Simulation summary

crystal & case & method & remark & ¹⁷O quadrupole coupling C_Q (eQV_zz/h) [MHz] & η$_{Q}$ \\
\hline
low-density a-InGaZnO$_{4}$ (ρ = 5.24 g/cm³) & O atom (bonded to 1 In, 1 Ga and 1 Zn; 3.83 Å from the defect) at an O vacancy holding two H (charge +2; as one H on metal and a hydroxyl; the missing O was bonded to 2 In and 2 Zn; nearest metals In at 2.0 Å, In at 2.2 Å, Zn at 2.2 Å, Zn at 2.3 Å and Ga at 3.4 Å) & r²SCAN & such values missed their lab check; a learned potential made the glass & 6.18 & 0.14 \\